Calculated properties

Q: What does r²SCAN+rVV10 give for a S$_{\mathrm{Cl}}$ center in a sheet of TlOCl (1 in 8)?
A: The total spin magnetic moment of the cell is 1 μ_B and the largest on-site spin moment is 0.779 μ_B.

Task: estimate the LDA result for a neutral V$_{\mathrm{Cd}}$ center (next to 4 Se) in Cd$_{2}$HgSeTe$_{2}$ (space group No. 156) (36-atom cell) (remark: doubtful: the moment doesn't fit the electron count, so bands are partly filled on this k-mesh).
Answer: total spin magnetic moment of the cell 1.003 μ_B and largest on-site spin moment 0.152 μ_B

Task: estimate the r2SCAN result for an Y$_{\mathrm{Sm}}$ center in SmSeO$_{3}$Cl (space group No. 62) (1 in 4).
Answer: total spin magnetic moment of the cell 15 μ_B and largest on-site spin moment 4.844 μ_B

Q: What does PBEsol give for a neutral V$_{\mathrm{F}}$ center (site 1 of 2) in Li$_{2}$MgCoF$_{6}$ (space group No. 146) (40-atom cell)?
A: The total spin magnetic moment of the cell is 11 μ_B and the largest on-site spin moment is 2.493 μ_B.

Task: estimate the DD-RSH-CAM result for P substituting for Se (3-fold site) in PbCdSe2 (space group R3m) (1 in 14).
Answer: total spin magnetic moment of the cell 1 μ_B and largest on-site spin moment 0.221 μ_B

Task: estimate the LDA result for Ge substituting for As in Al3P2As (space group P3m1) (1 in 4) (remark: doubtful: the moment doesn't fit the electron count, so bands are partly filled on this k-mesh).
Answer: total spin magnetic moment of the cell 0.554 μ_B and largest on-site spin moment 0.066 μ_B

Task: estimate the PBEsol result for a W$_{\mathrm{Mo}}$ center in VMo$_{2}$S$_{4}$ (space group No. 2) (1 in 8).
Answer: total spin magnetic moment of the cell 0.048 μ_B

Task: estimate the mTASK result for a Cr$_{\mathrm{Ta}}$ center in Ta$_{2}$O$_{5}$ (space group No. 59) (6.25% Cr).
Answer: total spin magnetic moment of the cell 1.014 μ_B and largest on-site spin moment 1.516 μ_B

Task: estimate the r2SCAN result for a neutral O$_{\mathrm{i}}$ center in Y$_{6}$RuI$_{10}$ (space group No. 2) (34-atom cell).
Answer: total spin magnetic moment of the cell 0.000 μ_B and largest on-site spin moment 0.222 μ_B

Task: estimate the rSCAN result for a Pb$_{\mathrm{Mo}}$ center (site 1 of 2) in β-MgMoO$_{4}$ (space group No. 12) (1 in 4).
Answer: total spin magnetic moment of the cell 2 μ_B, largest on-site spin moment 0.743 μ_B and median of the energy distribution of optical transitions 7.225 eV

Q: What does mBEEF give for a Sb$_{\mathrm{Sn}}$ center in Cs$_{2}$SnCl$_{3}$Br (space group No. 107) (1 in 5)?
A: The total spin magnetic moment of the cell is 0.998 μ_B and the largest on-site spin moment is 0.318 μ_B.

Task: estimate the BEEF-vdW result for an As$_{\mathrm{Ni}}$ center (site 1 of 2) in CaNi$_{4}$O$_{8}$ (space group No. 166) (1 in 8).
Answer: total spin magnetic moment of the cell 4.962 μ_B and largest on-site spin moment 1.529 μ_B

Task: estimate the r2SCAN result for a neutral I$_{\mathrm{Tl}}$ center in MoTlOI$_{4}$ (space group No. 1) (28-atom cell) (remark: not the ground state).
Answer: total spin magnetic moment of the cell 2 μ_B and largest on-site spin moment 0.653 μ_B

Q: What does rVV10 give for a Si$_{\mathrm{B}}$ center in CaB$_{2}$N$_{4}$H$_{16}$ (space group No. 12) (1 in 6)?
A: The total spin magnetic moment of the cell is 1 μ_B and the largest on-site spin moment is 0.070 μ_B.

Task: estimate the HSEsol result for an In$_{\mathrm{Si}}$ center in Mg$_{2}$SiO$_{4}$ (space group No. 70) (1 in 4).
Answer: total spin magnetic moment of the cell 1 μ_B

Q: What does PBEsol give for Cu substituting for Co in Mn2CoAl (space group F-43m) (12.5% Cu) (remark: doubtful: the moment doesn't fit the electron count, so bands are partly filled on this k-mesh)?
A: The total spin magnetic moment of the cell is 14.12 μ_B and the largest on-site spin moment is 2.425 μ_B.

Q: What does r²SCAN+D4 give for a neutral Mg$_{\mathrm{In}}$ center (6-fold site) in MgCdIn$_{4}$O$_{8}$ (space group No. 160) (28-atom cell)?
A: The total spin magnetic moment of the cell is 1 μ_B and the largest on-site spin moment is 0.239 μ_B.

Task: estimate the LDA result for a Ni$_{\mathrm{P}}$ center (site 2 of 2) in orthorhombic CdP$_{2}$ (1 in 16) (remark: doubtful).
Answer: total spin magnetic moment of the cell 0.158 μ_B and largest on-site spin moment 0.051 μ_B

Task: estimate the PBEsol result for Fe substituting for V (site 4 of 4) in VOF2 (space group P1) (1 in 12) (remark: doubtful: the cell isn't fully relaxed).
Answer: total spin magnetic moment of the cell 13.35 μ_B and largest on-site spin moment 3.552 μ_B

Task: estimate the LDA result for a neutral Mn$_{\mathrm{Ag}}$ center (4-fold site) in Ag$_{2}$MnCl$_{5}$ (space group No. 1) (32-atom cell).
Answer: total spin magnetic moment of the cell 22 μ_B and largest on-site spin moment 4.720 μ_B

Q: What does PBEsol give for a neutral F interstitial in Sr2HfTiO6 (space group C2/m) (30-atom cell)?
A: The total spin magnetic moment of the cell is 1 μ_B and the largest on-site spin moment is 0.424 μ_B.

Q: What does vdW-DF give for a Co$_{\mathrm{Bi}}$ center in trirutile-type MgBi$_{2}$O$_{6}$ (1 in 8)?
A: The total spin magnetic moment of the cell is 2.074 μ_B and the largest on-site spin moment is 1.065 μ_B.

Q: What does r2SCAN give for a neutral V$_{\mathrm{Al}}$ center in CaGaAlS$_{4}$ (space group No. 63) (56-atom cell)?
A: The total spin magnetic moment of the cell is 1 μ_B and the largest on-site spin moment is 0.195 μ_B.

Task: estimate the r2SCAN result for a neutral P-on-Zn antisite in Ca2AgZn2P3 (space group P63/mmc) (48-atom cell) (remark: doubtful).
Answer: total spin magnetic moment of the cell 0.395 μ_B and largest on-site spin moment 0.106 μ_B

Task: estimate the rMGGAC result for Cl substituting for Se (3-fold site) in As2SSe2 (space group C2/m) (1 in 12).
Answer: total spin magnetic moment of the cell 0.996 μ_B and largest on-site spin moment 0.174 μ_B

Q: What does PBEsol give for a Pd$_{\mathrm{Cu}}$ center in AgCu$_{2}$PS$_{4}$ (space group No. 31) (6.25% Pd) (remark: doubtful: the moment doesn't fit the electron count, so bands are partly filled on this k-mesh)?
A: The total spin magnetic moment of the cell is 0.571 μ_B and the largest on-site spin moment is 0.187 μ_B.

Q: What does PBEsol give for a Sb$_{\mathrm{Sn}}$ center (8-fold site) in Sr$_{5}$Sn$_{3}$ (space group No. 69) (1 in 12) (remark: doubtful)?
A: The total spin magnetic moment of the cell is 0.245 μ_B and the largest on-site spin moment is 0.006 μ_B.

Task: estimate the r2SCAN result for a Si$_{\mathrm{P}}$ center in alpha-SrGeP$_{2}$O$_{8}$ (1 in 8).
Answer: total spin magnetic moment of the cell 1 μ_B and largest on-site spin moment 0.541 μ_B

Task: estimate the DD-RSH-CAM result for a vanadium-for-Zr substitution in Zr$_{2}$N$_{2}$O (space group No. 71) (under +3% of biaxial strain in the (100) plane (on the ordered crystal's own axes), 25% V).
Answer: total spin magnetic moment of the cell 1 μ_B and largest on-site spin moment 1.057 μ_B

Task: estimate the r2SCAN result for Ge substituting for Al in Fe3Al (space group Fm-3m) (1 in 8) (remark: doubtful).
Answer: total spin magnetic moment of the cell 59.04 μ_B

Task: estimate the r2SCAN result for an In$_{\mathrm{Cd}}$ center in hexagonal LiCdBO$_{3}$ (1 in 6) (remark: doubtful).
Answer: total spin magnetic moment of the cell 0.185 μ_B and largest on-site spin moment 0.022 μ_B

Task: estimate the LDA result for a F$_{\mathrm{O}}$ center (site 6 of 6) in Sr$_{2}$H$_{3}$B$_{5}$O$_{11}$ (space group No. 5) (1 in 22) (remark: doubtful).
Answer: total spin magnetic moment of the cell 0.000 μ_B and largest on-site spin moment 0.000 μ_B